DFT results

Crystal & System & Theory & Remark & Result \\
\hline
Si(OEt)4 adsorbed on bare Cu(100) & non-dissociative adsorption, θ = 0.99 nm⁻² & r2SCAN+rVV10 & - & total Bader charge summed over the adsorbate atoms, net of nuclear charge -0.12 e; Φ(with adsorbate) − Φ(without adsorbate) -1.04 eV \\
CH3 adsorbed on Al-terminated γ-TiAl(110) precovered with 10.2 CH3 per nm² & surface cell area 1.37 nm² & rev-vdW-DF2 & the surface itself rearranges; the layer rearranges into a lower form than its reference; the layer has a lower arrangement that the search missed; may include a further rebuilding of the surface & q$_{Bader}$(ads) -0.70 e; change in surface work function after adsorption 0.06 eV; highest harmonic vibrational frequency of the adsorbate 3033 1/cm \\
H$_{2}$O$_{2}$* on CH$_{2}$CHCH$_{2}$-precovered Rh(111), 3.0 CH$_{2}$CHCH$_{2}$ nm⁻² & surface cell area 1.01 nm² & rev-vdW-DF2 & - & q$_{Bader}$(ads) -0.08 e; change in surface work function after adsorption 0.27 eV; highest harmonic vibrational frequency of the adsorbate 3342 1/cm \\
BH3 adsorbed on Mo(321) precovered with 3.6 N(CH3)2 per nm² & 1.11 nm² cell & rev-vdW-DF2 & - & q$_{Bader}$(ads) -0.90 e; change in surface work function after adsorption -0.01 eV; highest harmonic vibrational frequency of the adsorbate 1970 1/cm \\
CH$_{3}$CH$_{2}$OH on the hfac-covered Ir(111) surface (1.9 hfac nm⁻²) & 1.61 nm² cell, hfac: hexafluoroacetylacetonate & rev-vdW-DF2 & - & q$_{Bader}$(ads) 0.19 e; change in surface work function after adsorption -0.40 eV; highest harmonic vibrational frequency of the adsorbate 3219 1/cm \\
Cl* on Al/Rh-terminated RhAl(110) with 7.9 CH* per nm² & surface cell area 1.01 nm² & rev-vdW-DF2 & the surface itself rearranges; the search may have missed a lower arrangement of the layer & q$_{Bader}$(ads) -0.82 e; change in surface work function after adsorption 0.74 eV; highest harmonic vibrational frequency of the adsorbate 299 1/cm \\
HI adsorbed on Ru(0001) precovered with 1.3 PhEt per nm² & 1.59 nm² cell, PhEt: ethylbenzene & rev-vdW-DF2 & - & q$_{Bader}$(ads) -0.05 e; change in surface work function after adsorption -0.09 eV; highest harmonic vibrational frequency of the adsorbate 1251 1/cm \\
Al(C$_{2}$H$_{5}$)$_{3}$ adsorbed on the Al/Ni-terminated (110) surface of NiAl at an acetylacetonate precoverage of 1.2 nm⁻² & 1.64 nm² cell, acac: acetylacetonate & rev-vdW-DF2 & - & q$_{Bader}$(ads) -0.20 e; change in surface work function after adsorption 0.10 eV; highest harmonic vibrational frequency of the adsorbate 3007 1/cm \\
SiH3N(CH3)2 adsorbed on Si-terminated NbSi2(10-12) precovered with 3.9 N(CH3)2 per nm² & 1.53 nm² cell & rev-vdW-DF2 & an adsorbed state may be short-lived & q$_{Bader}$(ads) 0.00 e; change in surface work function after adsorption -0.02 eV; highest harmonic vibrational frequency of the adsorbate 3001 1/cm \\
Cu(hfac)(cod) adsorbed on Al-terminated θ-CuAl2(001) precovered with 1.6 CH3CH(CH2)CH3 per nm² & 1.83 nm² cell, cod: 1,5-cyclooctadiene, hfac: hexafluoroacetylacetonate & rev-vdW-DF2 & the surface itself rearranges; an adsorbed state may be short-lived; it may split as it lands; the layer has a lower arrangement that the search missed & q$_{Bader}$(ads) -2.37 e; change in surface work function after adsorption -0.18 eV; highest harmonic vibrational frequency of the adsorbate 3081 1/cm \\
Al(CH3)2 adsorbed on Al/Ru-terminated RuAl(110) & - & rev-vdW-DF2 & some starts fell apart, so it may be short-lived & q$_{Bader}$(ads) 0.72 e; ΔΦ upon adsorption (1 adsorbate per 1.01 nm²) -0.34 eV; highest harmonic vibrational frequency of the adsorbate 3029 1/cm \\
SiH3(NEt2) adsorbed on Si(111), with one H on each top Si atom & non-dissociative adsorption, θ = 0.87 nm⁻² & r2SCAN+rVV10 & - & total Bader charge summed over the adsorbate atoms, net of nuclear charge 0.00 e; change in vacuum level on adsorption -0.09 eV \\
NiCp(NO) adsorbed on Si-terminated NiSi2(111) precovered with 15.6 Ni per nm² & surface cell area 1.15 nm² & rev-vdW-DF2 & - & q$_{Bader}$(ads) -0.40 e; change in surface work function after adsorption -0.46 eV; highest harmonic vibrational frequency of the adsorbate 3111 1/cm \\
SiH$_{4}$ adsorbed on (112)-oriented, Si-terminated tetragonal MoSi$_{2}$ after prior adsorption of 4.8 Cl atoms/nm² & surface cell area 1.24 nm² & rev-vdW-DF2 & - & q$_{Bader}$(ads) 0.01 e; change in surface work function after adsorption -0.03 eV; highest harmonic vibrational frequency of the adsorbate 2187 1/cm \\
C$_{2}$H$_{2}$/monoclinic ZrO$_{2}$(-111) adsorption system, bare surface & non-dissociative adsorption, θ = 0.75 nm⁻² & r2SCAN+rVV10 & some Bader basins are ill defined & total Bader charge summed over the adsorbate atoms, net of nuclear charge -0.03 e \\
Al(CH$_{3}$)$_{3}$_ad on the CoAl(110) facet terminated by both Al and Co and already bearing PF$_{3}$ at a surface density of 3.3 nm⁻² & surface cell area 0.91 nm² & rev-vdW-DF2 & it may split as it lands & q$_{Bader}$(ads) 0.20 e; change in surface work function after adsorption -0.58 eV; highest harmonic vibrational frequency of the adsorbate 3094 1/cm \\
PF3 adsorbed on Si-terminated PtSi(011) (axes b < a < c) precovered with 10.1 Si per nm² & 1.58 nm² cell & rev-vdW-DF2 & - & q$_{Bader}$(ads) -0.09 e; change in surface work function after adsorption 0.30 eV; highest harmonic vibrational frequency of the adsorbate 796 1/cm \\
SiHCl$_{3}$ adsorbed on Si-terminated MnP-type RhSi(011) (axes b < a < c) precovered with 20.2 Rh per nm² & surface cell area 1.58 nm² & rev-vdW-DF2 & an adsorbed state may be short-lived; it may split as it lands & q$_{Bader}$(ads) 0.04 e; change in surface work function after adsorption -0.69 eV; highest harmonic vibrational frequency of the adsorbate 2227 1/cm \\
(2,4-dimethylpentadienyl)(ethylcyclopentadienyl)ruthenium adsorbed on bare β-Mo2N(001) & non-dissociative adsorption, θ = 0.69 nm⁻² & r2SCAN+rVV10 & partly dissociated, with a bond stretched by over 18%; the surface is metastable, as it has a lower form & total Bader charge summed over the adsorbate atoms, net of nuclear charge -1.66 e; Φ(with adsorbate) − Φ(without adsorbate) -0.46 eV \\
Zr(CH$_{3}$)$_{2}$ on aluminum-terminated D0₂₃-structured ZrAl$_{3}$(110) & - & rev-vdW-DF2 & - & q$_{Bader}$(ads) -0.36 e; ΔΦ upon adsorption (1 adsorbate per 1.47 nm²) -0.52 eV; highest harmonic vibrational frequency of the adsorbate 2972 1/cm \\
HCOOH adsorbate on a clean GaAs(110) substrate & non-dissociative adsorption, θ = 0.74 nm⁻² & r2SCAN+rVV10 & - & total Bader charge summed over the adsorbate atoms, net of nuclear charge -0.04 e; change in vacuum level on adsorption -0.43 eV \\
CO on O-precovered Pt(111) (quarter monolayer, fcc hollows, 2×2 periodicity) & non-dissociative adsorption, θ = 0.94 nm⁻² & r2SCAN+rVV10 & at best metastable, as a reacted form is lower in r2SCAN+rVV10; a bond of the surface opens & total Bader charge summed over the adsorbate atoms, net of nuclear charge 0.66 e; Φ(with adsorbate) − Φ(without adsorbate) 0.48 eV \\
SiH2CH3 adsorbed on Si-terminated IrSi(011) (axes b < a < c) precovered with 8.9 Cl per nm² & 1.57 nm² cell & rev-vdW-DF2 & - & q$_{Bader}$(ads) 0.61 e; change in surface work function after adsorption -0.24 eV; highest harmonic vibrational frequency of the adsorbate 3080 1/cm \\
HBr adsorbed on bare TiC(100) & coverage 0.82 per nm², intact & r2SCAN+rVV10 & at best metastable, as a reacted form is lower in r2SCAN+rVV10 & total Bader charge summed over the adsorbate atoms, net of nuclear charge 0.00 e; Φ(with adsorbate) − Φ(without adsorbate) -0.23 eV \\
CC(O)CHC(C)O adsorbed on the Al/Cu-terminated (001) surface of η2-CuAl, indexed with b < c < a & - & rev-vdW-DF2 & - & q$_{Bader}$(ads) -4.33 e; ΔΦ upon adsorption (1 adsorbate per 1.23 nm²) 0.48 eV; highest harmonic vibrational frequency of the adsorbate 3038 1/cm \\
SiHCl$_{2}$_ad on the NiSi(111) facet terminated by both Ni and Si and already bearing PF$_{3}$ at a surface density of 2.6 nm⁻² & surface cell area 1.16 nm² & rev-vdW-DF2 & - & q$_{Bader}$(ads) -0.14 e; change in surface work function after adsorption 0.03 eV; highest harmonic vibrational frequency of the adsorbate 2185 1/cm \\
SiMe2(NMe2)2 adsorbed on fluorinated bixbyite In2O3(111), with 3.4 bridging F per nm² & non-dissociative adsorption, θ = 0.56 nm⁻² & r2SCAN+rVV10 & a bond of the surface opens & total Bader charge summed over the adsorbate atoms, net of nuclear charge 0.19 e; change in vacuum level on adsorption -0.95 eV \\
HfCp(NMe2)3 adsorbed on amorphous HfO2 with 6.7 F per nm² & non-dissociative adsorption, θ = 0.84 nm⁻² & r2SCAN+rVV10 & one small patch, and a learned potential made the glass; the surface is metastable, as it has a lower form & total Bader charge summed over the adsorbate atoms, net of nuclear charge 0.19 e; change in vacuum level on adsorption -1.32 eV \\
SiH$_{2}$Cl$_{2}$ on EtCp-covered Co/Si-terminated CoSi(100) (1.9 EtCp per nm²) & surface cell area 1.56 nm² & rev-vdW-DF2 & it may split as it lands & q$_{Bader}$(ads) -0.33 e; change in surface work function after adsorption 0.32 eV; highest harmonic vibrational frequency of the adsorbate 2120 1/cm \\
octafluorocyclobutane adsorbed on α-cristobalite SiO2(101) with 4.9 F per nm² & non-dissociative adsorption, θ = 0.61 nm⁻² & r2SCAN+rVV10 & - & total Bader charge summed over the adsorbate atoms, net of nuclear charge -0.01 e; change in vacuum level on adsorption -0.08 eV \\
BCl$_{3}$ on clean B3 (zinc-blende) ZnS(110) & non-dissociative adsorption, θ = 0.82 nm⁻² & r2SCAN+rVV10 & - & total Bader charge summed over the adsorbate atoms, net of nuclear charge -0.13 e; change in vacuum level on adsorption 0.31 eV \\